bixbyite In2O3 (#206), Tc(In), charge +2, spin 1, on the In site with 6 O at a mean 2.19 Å, about C2 symmetry, nucleus: In with 6 O at 2.15 to 2.34 Å, 3.4 Å from the atom with the most spin, mean of 2 alike by PBEsol on HSE06 geometries (remark: the isotropic part lacks core polarization) → isotropic ¹¹⁵In hyperfine coupling a 137 MHz, axial ¹¹⁵In hyperfine coupling b (A∥ = a + 2b) 1.97 MHz
the reaction NiCp(NO)* → Ni(Cp)* + NO* on Si-terminated NiSi2(111) precovered with 5.2 I per nm², 1.15 nm² cell by rev-vdW-DF2 (remark: this method missed its lab check on clean surfaces' barriers; it binds differently on the clean surface) → energy of the transition state less that on the clean surface, both relative to the gas 0.87 eV
gas-phase ligand-exchange reaction SiF4 + SiCl4 → SiClF3 + SiCl3F by PBE0-D3(BJ)//ωB97X-D3(BJ) (remark: not checked against measurements) → reaction enthalpy at 298 K 4.7 kJ/mol
diamond-cubic Ge (Fd-3m), Ga on Ge's site next to a vacancy of Ge, at the measured lattice, charge -3, atom: Ge with 4 Ge at 2.49 to 3.20 Å, 2.0 Å from the defect by r²SCAN → Bader charge of Ge (ground state) 0.03 e, change in the Bader charge of Ge (from the perfect crystal) 0.03 e